{"formula": "CrHf31N16", "sg": "Pm", "xc": "DFT (r2SCAN)", "G [GPa]": 118, "elastic modulus [GPa]": 294}
{"formula": "Ni8Pt", "sg": "P-3m1", "xc": "DFT (r2SCAN)", "G [GPa]": 107, "elastic modulus [GPa]": 274}